Relaxed structures from a DFT study of SiHI2 adsorbed on Co/Si-terminated CoSi(100) precovered with 8.5 Cl per nm²

They can include metastable forms and reference structures, such as a clean host or a free molecule. Learned potentials proposed many of the starting structures, and made any amorphous part.

A slab (Cl10Co48HI2Si49), relaxed in rev-vdW-DF2 with the first 48 atoms held:
110
Lattice="12.4992 0 0 -3.1248 9.3744 0 0 0 25" pbc="T T F"
Co 0 2.219 6
Co 6.25 2.219 6
Co 3.125 5.344 6
Co 9.374 5.344 6
Co 0 8.469 6
Co 6.25 8.469 6
Si 0.983 0 6.055
Si 7.232 0 6.055
Si 4.107 3.125 6.055
Si 10.357 3.125 6.055
Si 0.983 6.25 6.055
Si 7.232 6.25 6.055
Si 4.687 0.58 6.874
Si 10.937 0.58 6.874
Co 2.468 1.562 6.929
Co 8.718 1.562 6.929
Si 1.562 3.704 6.874
Si 7.812 3.704 6.874
Co -0.657 4.687 6.929
Co 5.593 4.687 6.929
Si -1.562 6.829 6.874
Si 4.687 6.829 6.874
Co 2.468 7.812 6.929
Co 8.718 7.812 6.929
Co 4.687 2.468 8.21
Co 10.937 2.468 8.21
Co 1.562 5.593 8.21
Co 7.812 5.593 8.21
Co -1.562 8.718 8.21
Co 4.687 8.718 8.21
Si 0.58 1.562 8.264
Si 6.829 1.562 8.264
Si 3.704 4.687 8.264
Si 9.954 4.687 8.264
Si 0.58 7.812 8.264
Si 6.829 7.812 8.264
Co 5.344 0 9.139
Co 11.594 0 9.139
Si 3.125 0.983 9.084
Si 9.374 0.983 9.084
Co 2.219 3.125 9.139
Co 8.469 3.125 9.139
Si 0 4.107 9.084
Si 6.25 4.107 9.084
Co -0.906 6.25 9.139
Co 5.344 6.25 9.139
Si 3.125 7.232 9.084
Si 9.374 7.232 9.084
Co -0.015 2.208 10.421
Co 6.227 2.202 10.415
Co 3.151 5.343 10.403
Co 9.393 5.347 10.406
Co -0.007 8.468 10.434
Co 6.253 8.477 10.43
Si 4.111 3.115 10.496
Si 10.361 3.119 10.493
Si 0.985 6.252 10.457
Si 7.23 6.267 10.459
Si -2.146 9.346 10.511
Si 4.112 9.345 10.506
Si 4.704 0.525 11.347
Co 2.503 1.53 11.32
Co 8.751 1.527 11.318
Si 1.576 3.684 11.277
Si 7.8 3.68 11.277
Co -0.642 4.664 11.348
Co 5.595 4.655 11.339
Si -1.566 6.828 11.33
Si 4.695 6.828 11.317
Co 2.503 7.779 11.312
Co 8.744 7.78 11.342
Si 10.953 0.533 11.359
Co 1.607 5.591 12.526
Co 7.828 5.59 12.509
Si 6.843 1.586 12.647
Si 0.587 1.598 12.652
Co 4.714 2.419 12.683
Co 10.966 2.47 12.668
Si 9.934 4.692 12.713
Si 0.614 7.753 12.726
Co -1.508 8.747 12.719
Co 4.764 8.736 12.707
Si 3.71 4.663 12.754
Si 6.869 7.755 12.793
Co 8.432 3.042 13.434
Co -0.886 6.178 13.448
Si 3.168 0.934 13.527
Si 9.431 0.971 13.516
Co 2.192 3.021 13.452
Co 5.357 6.169 13.459
Co 2.258 9.188 13.533
Co 8.512 9.251 13.537
Si 0.179 4.151 13.553
Si 6.394 4.18 13.597
Si 3.153 6.993 13.582
Si 9.379 6.965 13.68
Cl 7.185 0.071 14.919
Cl -2.167 9.283 14.92
Cl 5.244 2.963 14.95
Cl -1.001 3.116 14.983
Cl 4.036 0.129 15.379
Cl 10.321 0.267 15.386
Cl 2.156 3.013 15.637
Cl 8.42 3.136 15.607
Cl -0.5 6.359 15.586
Si 5.306 6.385 15.712
Cl 8.714 6.575 15.651
I 2.754 6.478 16.26
H 5.715 7.681 16.311
I 5.983 4.909 17.624

A slab (Cl10Co48HI2Si49), relaxed in rev-vdW-DF2 with the first 48 atoms held:
110
Lattice="12.4992 0 0 -3.1248 9.3744 0 0 0 25" pbc="T T F"
Co 0 2.219 6
Co 6.25 2.219 6
Co 3.125 5.344 6
Co 9.374 5.344 6
Co 0 8.469 6
Co 6.25 8.469 6
Si 0.983 0 6.055
Si 7.232 0 6.055
Si 4.107 3.125 6.055
Si 10.357 3.125 6.055
Si 0.983 6.25 6.055
Si 7.232 6.25 6.055
Si 4.687 0.58 6.874
Si 10.937 0.58 6.874
Co 2.468 1.562 6.929
Co 8.718 1.562 6.929
Si 1.562 3.704 6.874
Si 7.812 3.704 6.874
Co -0.657 4.687 6.929
Co 5.593 4.687 6.929
Si -1.562 6.829 6.874
Si 4.687 6.829 6.874
Co 2.468 7.812 6.929
Co 8.718 7.812 6.929
Co 4.687 2.468 8.21
Co 10.937 2.468 8.21
Co 1.562 5.593 8.21
Co 7.812 5.593 8.21
Co -1.562 8.718 8.21
Co 4.687 8.718 8.21
Si 0.58 1.562 8.264
Si 6.829 1.562 8.264
Si 3.704 4.687 8.264
Si 9.954 4.687 8.264
Si 0.58 7.812 8.264
Si 6.829 7.812 8.264
Co 5.344 0 9.139
Co 11.594 0 9.139
Si 3.125 0.983 9.084
Si 9.374 0.983 9.084
Co 2.219 3.125 9.139
Co 8.469 3.125 9.139
Si 0 4.107 9.084
Si 6.25 4.107 9.084
Co -0.906 6.25 9.139
Co 5.344 6.25 9.139
Si 3.125 7.232 9.084
Si 9.374 7.232 9.084
Co -0.012 2.204 10.425
Co 6.245 2.203 10.422
Co 9.392 5.348 10.4
Co 3.134 5.352 10.407
Co -0.013 8.471 10.44
Co 6.233 8.465 10.423
Si 4.108 3.111 10.506
Si 10.36 3.116 10.489
Si 0.969 6.245 10.473
Si 7.231 6.237 10.465
Si -2.141 9.35 10.533
Si 4.104 9.35 10.532
Si 10.95 0.511 11.342
Si 4.691 0.551 11.284
Co 8.751 1.524 11.333
Si 1.538 3.668 11.321
Si 7.773 3.671 11.321
Co -0.636 4.66 11.286
Co 5.61 4.657 11.29
Si -1.555 6.829 11.331
Si 4.719 6.821 11.309
Co 2.502 7.764 11.316
Co 8.745 7.76 11.311
Co 2.51 1.516 11.361
Co 7.87 5.567 12.544
Co 10.936 2.396 12.638
Co 1.603 5.566 12.55
Si 0.602 1.627 12.679
Si 6.864 1.607 12.707
Co 4.695 2.38 12.665
Si 3.768 4.633 12.7
Si 10.003 4.684 12.678
Si 6.867 7.763 12.719
Co -1.522 8.746 12.739
Si 0.597 7.814 12.795
Co 4.746 8.746 12.837
Co 2.261 3.019 13.419
Co 8.502 3.033 13.426
Co -0.859 6.178 13.395
Co 5.362 6.203 13.403
Si 3.16 6.982 13.437
Co 2.304 9.253 13.366
Si 9.398 0.922 13.54
Co 8.465 9.206 13.5
Si 9.429 6.97 13.68
Si 3.329 0.88 13.769
Si 0.553 4.497 14.228
Si 6.837 4.546 14.246
Cl 0.853 0.161 14.842
Cl -0.971 3.018 14.796
Cl 5.33 3.075 14.839
H 5.402 0.202 14.879
Si 3.822 8.939 14.998
Cl 10.313 0.154 15.402
Cl 2.014 3.571 15.644
Cl 8.396 3.664 15.598
Cl -0.343 5.965 15.648
Cl 6.001 5.994 15.669
Cl 9.114 6.802 15.778
Cl 3.454 0.713 15.957
I 2.883 6.908 16.294
I 7.4 0.81 17.117

A slab (Cl10Co48HI2Si49), relaxed in rev-vdW-DF2 with the first 48 atoms held:
110
Lattice="12.4992 0 0 -3.1248 9.3744 0 0 0 25" pbc="T T F"
Co 0 2.219 6
Co 6.25 2.219 6
Co 3.125 5.344 6
Co 9.374 5.344 6
Co 0 8.469 6
Co 6.25 8.469 6
Si 0.983 0 6.055
Si 7.232 0 6.055
Si 4.107 3.125 6.055
Si 10.357 3.125 6.055
Si 0.983 6.25 6.055
Si 7.232 6.25 6.055
Si 4.687 0.58 6.874
Si 10.937 0.58 6.874
Co 2.468 1.562 6.929
Co 8.718 1.562 6.929
Si 1.562 3.704 6.874
Si 7.812 3.704 6.874
Co -0.657 4.687 6.929
Co 5.593 4.687 6.929
Si -1.562 6.829 6.874
Si 4.687 6.829 6.874
Co 2.468 7.812 6.929
Co 8.718 7.812 6.929
Co 4.687 2.468 8.21
Co 10.937 2.468 8.21
Co 1.562 5.593 8.21
Co 7.812 5.593 8.21
Co -1.562 8.718 8.21
Co 4.687 8.718 8.21
Si 0.58 1.562 8.264
Si 6.829 1.562 8.264
Si 3.704 4.687 8.264
Si 9.954 4.687 8.264
Si 0.58 7.812 8.264
Si 6.829 7.812 8.264
Co 5.344 0 9.139
Co 11.594 0 9.139
Si 3.125 0.983 9.084
Si 9.374 0.983 9.084
Co 2.219 3.125 9.139
Co 8.469 3.125 9.139
Si 0 4.107 9.084
Si 6.25 4.107 9.084
Co -0.906 6.25 9.139
Co 5.344 6.25 9.139
Si 3.125 7.232 9.084
Si 9.374 7.232 9.084
Co 0.017 2.22 10.398
Co 6.266 2.235 10.415
Co 3.119 5.346 10.434
Co 9.381 5.336 10.424
Co 0.001 8.451 10.426
Co 6.275 8.467 10.42
Si 4.101 3.119 10.471
Si 10.366 3.121 10.458
Si 0.98 6.234 10.525
Si 7.236 6.252 10.505
Si -2.133 9.367 10.483
Si 4.113 9.366 10.477
Si 4.644 0.528 11.344
Si 10.966 0.543 11.291
Co 2.475 1.534 11.288
Si 1.574 3.682 11.313
Si 7.833 3.701 11.296
Co -0.621 4.643 11.332
Si -1.554 6.796 11.303
Si 4.713 6.809 11.321
Co 8.725 7.797 11.341
Co 8.711 1.561 11.373
Co 5.594 4.7 11.385
Co 2.527 7.759 11.365
Co 4.723 2.443 12.548
Co 10.936 2.435 12.524
Co 7.823 5.578 12.638
Co -1.589 8.672 12.616
Co 4.771 8.682 12.571
Si 6.839 1.515 12.724
Si 0.585 1.556 12.715
Si 9.981 4.609 12.74
Si 3.681 4.683 12.708
Co 1.515 5.557 12.72
Si 0.6 7.838 12.701
Si 6.849 7.723 12.895
Co 2.24 3.054 13.394
Co -0.937 6.113 13.4
Co 2.302 9.288 13.425
Si 9.498 0.847 13.463
Si 6.276 3.912 13.466
Si 9.412 7.152 13.527
Co 8.448 9.257 13.501
Co 8.432 3.113 13.564
Si 0.024 3.882 13.636
Si 3.244 7.223 13.615
Co 5.329 6.214 13.738
Si 3.704 1.456 14.275
Cl -0.848 9.291 14.75
Cl 1.849 6.185 15.012
Cl 8.612 1.5 15.316
Cl 8.474 4.469 15.288
Cl 5.331 4.509 15.356
Cl -1.925 6.621 15.368
Cl 11.722 0.193 15.633
Cl 5.22 0.611 15.644
Cl 2.671 2.835 15.674
Cl -0.47 3.664 15.669
Si 5.707 7.291 15.813
H 6.074 8.717 15.761
I 7.469 6.574 17.465
I 3.8 7.342 17.452

A slab (Cl10Co48HI2Si49), relaxed in rev-vdW-DF2 with the first 48 atoms held:
110
Lattice="12.4992 0 0 -3.1248 9.3744 0 0 0 25" pbc="T T F"
Co 0 2.219 6
Co 6.25 2.219 6
Co 3.125 5.344 6
Co 9.374 5.344 6
Co 0 8.469 6
Co 6.25 8.469 6
Si 0.983 0 6.055
Si 7.232 0 6.055
Si 4.107 3.125 6.055
Si 10.357 3.125 6.055
Si 0.983 6.25 6.055
Si 7.232 6.25 6.055
Si 4.687 0.58 6.874
Si 10.937 0.58 6.874
Co 2.468 1.562 6.929
Co 8.718 1.562 6.929
Si 1.562 3.704 6.874
Si 7.812 3.704 6.874
Co -0.657 4.687 6.929
Co 5.593 4.687 6.929
Si -1.562 6.829 6.874
Si 4.687 6.829 6.874
Co 2.468 7.812 6.929
Co 8.718 7.812 6.929
Co 4.687 2.468 8.21
Co 10.937 2.468 8.21
Co 1.562 5.593 8.21
Co 7.812 5.593 8.21
Co -1.562 8.718 8.21
Co 4.687 8.718 8.21
Si 0.58 1.562 8.264
Si 6.829 1.562 8.264
Si 3.704 4.687 8.264
Si 9.954 4.687 8.264
Si 0.58 7.812 8.264
Si 6.829 7.812 8.264
Co 5.344 0 9.139
Co 11.594 0 9.139
Si 3.125 0.983 9.084
Si 9.374 0.983 9.084
Co 2.219 3.125 9.139
Co 8.469 3.125 9.139
Si 0 4.107 9.084
Si 6.25 4.107 9.084
Co -0.906 6.25 9.139
Co 5.344 6.25 9.139
Si 3.125 7.232 9.084
Si 9.374 7.232 9.084
Co -0.015 2.205 10.426
Co 6.239 2.202 10.421
Co 9.392 5.347 10.409
Co 3.147 5.351 10.399
Si 0.976 6.261 10.447
Co -0.014 8.47 10.444
Co 6.236 8.468 10.426
Si 4.113 3.109 10.505
Si 10.355 3.117 10.5
Si 7.23 6.241 10.466
Si -2.144 9.344 10.53
Si 4.107 9.356 10.53
Si 10.944 0.531 11.348
Si 4.686 0.554 11.281
Co 8.757 1.525 11.335
Si 1.575 3.676 11.271
Si 7.765 3.668 11.323
Co -0.637 4.655 11.344
Co 5.603 4.66 11.29
Si -1.557 6.829 11.341
Si 4.72 6.825 11.308
Co 2.507 7.777 11.305
Co 8.74 7.765 11.324
Co 2.495 1.525 11.364
Co 1.599 5.591 12.487
Co 7.844 5.564 12.55
Si 0.597 1.583 12.678
Si 6.849 1.609 12.699
Co 4.657 2.372 12.68
Co 10.966 2.448 12.682
Si 3.753 4.634 12.704
Si 9.959 4.702 12.695
Si 6.857 7.769 12.725
Co -1.532 8.729 12.744
Si 0.599 7.801 12.804
Co 4.735 8.745 12.835
Co 2.2 3.038 13.424
Co 8.487 3.033 13.434
Co 5.348 6.201 13.405
Si 3.144 6.981 13.432
Co 2.299 9.256 13.359
Si 9.39 0.931 13.542
Co -0.854 6.153 13.455
Co 8.453 9.239 13.505
Si 0.199 4.139 13.577
Si 9.394 6.978 13.686
Si 3.317 0.853 13.784
Si 6.804 4.544 14.258
Cl 5.309 3.054 14.816
Cl 0.849 0.123 14.857
H 5.427 0.252 14.864
Cl 11.453 3.049 14.972
Si 3.811 8.915 15
Cl 10.289 0.155 15.401
Cl 2.08 3.581 15.546
Cl 8.324 3.642 15.618
Cl -0.451 6.328 15.579
Cl 5.905 5.966 15.679
Cl 8.967 6.8 15.748
Cl 3.457 0.679 15.943
I 2.749 6.862 16.166
I 7.397 0.721 17.147

A slab (Cl10Co48Si48), relaxed in rev-vdW-DF2 with the first 48 atoms held:
106
Lattice="12.4992 0 0 -3.1248 9.3744 0 0 0 25" pbc="T T F"
Co 0 2.219 6
Co 6.25 2.219 6
Co 3.125 5.344 6
Co 9.374 5.344 6
Co 0 8.469 6
Co 6.25 8.469 6
Si 0.983 0 6.055
Si 7.232 0 6.055
Si 4.107 3.125 6.055
Si 10.357 3.125 6.055
Si 0.983 6.25 6.055
Si 7.232 6.25 6.055
Si 4.687 0.58 6.874
Si 10.937 0.58 6.874
Co 2.468 1.562 6.929
Co 8.718 1.562 6.929
Si 1.562 3.704 6.874
Si 7.812 3.704 6.874
Co -0.657 4.687 6.929
Co 5.593 4.687 6.929
Si -1.562 6.829 6.874
Si 4.687 6.829 6.874
Co 2.468 7.812 6.929
Co 8.718 7.812 6.929
Co 4.687 2.468 8.21
Co 10.937 2.468 8.21
Co 1.562 5.593 8.21
Co 7.812 5.593 8.21
Co -1.562 8.718 8.21
Co 4.687 8.718 8.21
Si 0.58 1.562 8.264
Si 6.829 1.562 8.264
Si 3.704 4.687 8.264
Si 9.954 4.687 8.264
Si 0.58 7.812 8.264
Si 6.829 7.812 8.264
Co 5.344 0 9.139
Co 11.594 0 9.139
Si 3.125 0.983 9.084
Si 9.374 0.983 9.084
Co 2.219 3.125 9.139
Co 8.469 3.125 9.139
Si 0 4.107 9.084
Si 6.25 4.107 9.084
Co -0.906 6.25 9.139
Co 5.344 6.25 9.139
Si 3.125 7.232 9.084
Si 9.374 7.232 9.084
Co 0.01 2.214 10.411
Co 6.268 2.221 10.417
Co 3.134 5.347 10.408
Co 9.401 5.35 10.406
Co 0.002 8.467 10.435
Co 6.268 8.481 10.411
Si 4.107 3.101 10.481
Si 10.363 3.1 10.483
Si 0.986 6.245 10.487
Si 7.239 6.255 10.472
Si -2.133 9.37 10.509
Si 4.102 9.365 10.499
Si 10.94 0.553 11.334
Co 2.483 1.539 11.312
Si 1.568 3.675 11.313
Si 7.843 3.675 11.304
Co -0.639 4.631 11.315
Co 5.62 4.641 11.315
Si -1.535 6.787 11.325
Si 4.698 6.803 11.305
Co 2.501 7.77 11.332
Co 8.729 7.814 11.323
Si 4.642 0.529 11.393
Co 8.739 1.529 11.358
Co 7.855 5.6 12.548
Co 10.962 2.437 12.586
Co 4.779 2.486 12.582
Co 1.562 5.58 12.574
Co -1.563 8.647 12.645
Co 4.733 8.681 12.58
Si 0.605 1.578 12.75
Si 9.974 4.623 12.734
Si 3.687 4.732 12.71
Si 6.887 1.529 12.766
Si 0.646 7.743 12.781
Si 6.842 7.794 12.807
Co 2.295 3.083 13.411
Co -0.887 6.091 13.422
Co 5.368 6.161 13.399
Co 2.332 9.277 13.444
Co 8.505 3.048 13.506
Si 6.373 4.022 13.52
Si 9.39 7.114 13.521
Co 8.474 9.261 13.51
Si 9.445 0.885 13.718
Si 0.14 3.992 13.717
Si 3.244 7.141 13.727
Si 3.787 1.498 14.326
Cl -0.791 9.307 14.775
Cl 5.684 4.967 15.38
Cl -2.079 6.467 15.36
Cl 8.622 0.167 15.541
Cl 11.818 0.086 15.637
Cl 8.652 3.479 15.602
Cl 5.295 0.651 15.657
Cl 2.872 2.954 15.675
Cl -0.328 3.649 15.733
Cl 2.679 6.683 15.717
